Calculated properties

Task: estimate the r2SCAN+D3(BJ) result for monoclinic ordered Hf$_{0.25}$Zr$_{0.75}$O$_{2}$ (space group Pm, No. 6) (remark: doubtful: it includes the strain energy of another functional's geometry).
Answer: enthalpy of mixing ΔH$_{mix}$ from the Pnma end members HfO$_{2}$ and ZrO$_{2}$ 0.340 meV per atom